Computed values

SnSiO4 [P321]
functional: WC
remark: doubtful: it includes the strain energy of another functional's geometry
ΔE vs. P63 order: 2.112 meV atom⁻¹